Compound	Space group	System	Theory	Remark	Result
BaRh$_2$GeAs	Fmm2	-	SOGGA	-	D(E) averaged from about 0.4 eV below to about 0.4 eV above E$_F$ 0.490 states/eV per atom
Mg$_4$N$_2$Se	Cmcm	-	r²SCAN+rVV10	doubtful: it includes the strain energy of another functional's geometry	E$_{form}$ -0.97 eV/atom
Sc$_2$SbTe	P$\bar{6}$m2	same cell size and shape as Sc$_2$SbSe	r2SCAN	-	mean nearest-neighbor separation 2.851 Å; average of the 6 shortest interatomic distances from the Te site 2.882 Å
Cu$_2$In	I4/mmm	-	SOGGA11	doubtful	total energy with respect to the Fd$\bar{3}$m structure 49.27 meV/atom
YInGaAlP4	Pm	-	r2SCAN	-	softest optical mode frequency at q = 0 (negative if unstable) 44.49 cm-1; orientationally averaged electronic relative permittivity ε$_r$,∞ 8.821; orientationally averaged refractive index in the long-wavelength limit 2.970
Nb$_2$V$_2$CN$_3$	Pm	-	HSE06	-	D(E) averaged from about 0.2 eV below to about 0.2 eV above E$_F$ 0.360 states/eV per atom
GaAl$_2$P$_2$As	P3m1	-	r2SCAN	-	softest optical mode frequency at q = 0 (negative if unstable) 72.09 cm-1; average κ$_L$ at room temperature 46.28 W m-1 K-1; κ$_L$ perpendicular to c at room temperature 51.78 W m-1 K-1; c-axis lattice thermal conductivity at room temperature 35.29 W m-1 K-1; average lattice thermal conductivity of the isotopically pure crystal at room temperature 47.05 W m-1 K-1
Rb$_3$AuI$_2$	Immm	-	PBEsol	-	softest optical mode frequency at q = 0 (negative if unstable) 30.28 cm-1; orientationally averaged electronic relative permittivity ε$_r$,∞ 3.130; orientationally averaged refractive index in the long-wavelength limit 1.769
LiAg$_2$Al$_3$Te$_6$	P31m	-	HSE06	-	cell volume per atom 26.8 A^3/atom
NiAs-type chromium monotelluride	-	-	MACE-MPA-0 (machine-learned potential)	-	softest optical mode frequency at q = 0 (negative if unstable) 98.26 cm-1
wurtzite cadmium sulphide	P6$_3$mc	[1$\bar{1}$00] axis strained by -1.5%, remaining dimensions unchanged	r2SCAN	-	strain energy E$_s$ 1.876 meV/atom; uniaxial stress (+ tensile, − compressive) -1.277 GPa
Ba$_2$HgGe	Fm$\bar{3}$m	-	MVS	doubtful: the gap is so narrow that the bands may be crossed or inverted	theoretical lowest direct bandgap 0.391 eV
ZrTiS4Br3Cl	P1	-	r²SCAN+D3(BJ)	-	E$_{form}$ -1.44 eV/atom
Au$_2$CdSnTe$_4$	I$\bar{4}$2m	-	r²SCAN+SOC	doubtful: it includes the strain energy of another functional's geometry	E$_{form}$ -0.19 eV/atom
CaAsH	P2$_1$/m	-	PBEsol0+SOC	without LO-TO splitting	top zone-centre optical mode 1998 cm-1
YTiSe	P4/nmm	-	r2SCAN	-	E$_{form}$ -1.21 eV/atom
Be$_2$HgZnTe$_4$	P3m1	-	HSE06	without LO-TO splitting	top zone-centre optical mode 488 cm-1
CdZn$_2$STe$_2$	I$\bar{4}$m2	uniaxial strain ε = -1.5% along [001]	Stillinger-Weber (force field)	without LO-TO splitting	top zone-centre optical mode 403 cm-1
Mg$_2$BeHg$_3$Se$_3$Te$_3$	Cm	-	TASK	-	m$_h$* (harmonic average over directions) 0.273 m_0
SrRhGeSi$_2$	I4mm	-	r²SCAN+SOC	-	D(E) averaged from about 0.2 eV below to about 0.2 eV above E$_F$ 0.363 states/eV per atom
Ti$_3$Ru	Cmcm	-	optB88-vdW	-	cell volume per atom 15.5 A^3/atom
NiCuIn4	P4/mmm	at 1.5 GPa	TM	-	cell volume per atom 19.3 A^3/atom
PbZn$_3$Se$_3$Te	R3m	-	LDA	-	E$_{form}$ -0.46 eV/atom
Pd$_3$FeAg$_2$	P4/mmm	-	LDA	-	D(E) averaged from about 0.4 eV below to about 0.4 eV above E$_F$ 0.664 states/eV per atom; spin polarization P close to the Fermi level -48.87 %; max. atomic spin moment m$_s$ 3.079 μ_B